Computed values

formula & space group & theory & volume per atom [Å^3/atom] \\
\hline
Y4Ga2O & I4/mmm & MACE-MPA-0 (machine-learned potential) & 23 \\
Tl$_2$InN$_3$O$_6$ & C2, No. 5 & vdW-DF & 19 \\